DFT results

vanadium on W's site beside a vacancy of S in free-standing monolayer 2H-WS2; hybrid DFT (HSE06) (remark: not checked against measurements); binding energy (positive if they attract) (between neutral defects) 0.20 eV
Sn_BV_N centre in freestanding single-layer hexagonal BN; rev-vdW-DF2 (remark: depends on the cell's size; not checked against measurements); binding energy (positive if they attract) (between neutral defects) 5.23 eV
free-standing 2H-MoSe2 ML with W at one Mo site and an H atom adsorbed beside it; hybrid DFT (HSE06) (remark: the same atoms are lower as another defect; not checked against measurements); binding energy (positive if they attract) (between neutral defects) 0.00 eV
Nb on Mo's site beside O on S's site in free-standing monolayer 2H-MoS2; rev-vdW-DF2 (remark: not checked against measurements); binding energy (positive if they attract) (between neutral defects) 0.30 eV